With WC, we obtain for PdSiGe₂P₂ (P1) (remark: doubtful: it includes the strain energy of another functional's geometry) a PdSi₃P₂–PdGe₃P₂ mixing energy (P1 endmembers as reference) of 13.30 meV atom⁻¹.